Computed values

We ran transition-state theory on optB88-vdW//r2SCAN+rVV10 on H2O adsorbed on a full inhibitor layer of ethanol (bound by EtOH + OH* → C2H5O* + H2O; 5.9 per nm²) on amorphous HfO2 surface with an OH density of 6.7 nm⁻² (surface cell area 1.19 nm², p = 10 Pa) (remark: r2SCAN+rVV10 missed its lab check on layers' densities and losses; one patch of a glass that a learned potential made; the reference surface relaxed to a lower form) and found that its log10 of the equilibrium site occupancy (fraction of sites) by the intact molecule at 250 °C, neglecting reactions is -2.6.